First-principles data

PBE run on L12 MnNi3 (Pm-3m, No. 221), (111) slab, film thickness 6.2 Å finished: magnetic moment per atom = 1.4 Bohr magnetons per atom
r²SCAN run on LiC (Immm, No. 71), (100) slab, film thickness 5.4 Å finished: mean nearest-neighbor separation = 1.706 angstrom, separation of the film's two opposite outermost atomic planes = 3.532 angstrom, shortest nearest-neighbor distance = 1.250 angstrom
LDA run on rutile-type silicon dioxide, (100) slab, film thickness 6.3 Å finished: E_vac − E_CBM = 4.5 eV; vs observed: SiO2 (phase not stated): electron affinity = 0.9 eV
r²SCAN run on Ti8C5 (R-3m, No. 166) finished: DOS near EF (about ±0.4 eV) = 0.458 states/eV per atom
HSE06@PBE run on Ge2Si3 (C2/m, No. 12), (001) slab, d_slab = 16.0 Å, hydrogen termination finished: E_vac − E_CBM = 3.5 eV
PBE run on TiCo6Si5Ge (P-6m2) finished: computed energy gap = 0.0 eV
PBEsol run on rutile-type iridium dioxide, antimony substitutional on iridium, 12.5% Sb-doped finished: length of lattice vector a = 4.514 angstrom, c lattice constant = 3.166 angstrom, mean dopant-site bond length (CN = 6) = 2.010 angstrom, atomic volume change ΔΩ/Ω0 = 1.875 %
MACE-MPA-0 (machine-learned potential) run on Mg3ZnO4 (Pm-3m, No. 221), aluminum substitutional on zinc, on 1 of 4 sublattice sites finished: substitution energy = -1.6 eV